According to r2SCAN meta-GGA, a neutral fluorine vacancy (site 3 of 3) in CaCoF5 (C2/c) (supercell size: 28 atoms, reference: pure elements) (remark: not the ground state) has a defect formation enthalpy ΔH_f of 2.9 eV.
At the HSE06 hybrid DFT level, a neutral silicon vacancy (site 1 of 3) in PtNi2Si3 (R3m) (supercell size: 24 atoms, reference: pure elements) (remark: doubtful: it includes the strain energy of another functional's geometry) shows a defect formation enthalpy ΔH_f of 2.4 eV.